trigonal Al3P2As in P-3m1, No. 164, biaxially strained by +3% in the (0001) plane, cell otherwise fixed / r2SCAN / theoretical band gap 0.00 eV
MnFeCo3Ni3 in Pmmm / PBE (remark: doubtful) / formation energy per atom -0.02 eV atom⁻¹